Computed values

| compound | case | functional | remark | result |
|---|---|---|---|---|
| amorphous HfO2 with 6.7 F/nm² | ligand transfer F* + SOCl2 → Cl* + SOFCl, which hands Cl to a top Hf atom (originally bonded to 5 F and 1 O), surface area of 1.19 nm² per cell | r2SCAN+rVV10 | one patch of a glass that a learned potential made; the surface is metastable, as it has a lower form | transition-state Bader charge of the reacting Hf atom 2.79 e; transition-state Bader charge of the reacting F atom -0.71 e; transition-state Bader charge of the reacting S atom 1.86 e; transition-state Bader charge of the reacting Cl atom -0.48 e |
| hydroxylated α-cristobalite SiO2(101) with 4.9 single silanols per nm² | reaction O-Hf(NEtMe)3* + AcOH → O-Hf(NEtMe)2(OAc)* + HNEtMe (co-reactant's ligand exchange; following O-H* + Hf(NEtMe)4 → O-Hf(NEtMe)3* + HNEtMe; the grafted Hf is bonded to one O and one OH of the surface), A = 1.63 nm² per surface cell | r2SCAN+rVV10 | the saddle may be that of another motion | transition-state Bader charge of the reacting Hf atom 2.54 e; transition-state Bader charge of the reacting N atom -1.27 e; transition-state Bader charge of the reacting H atom 0.60 e |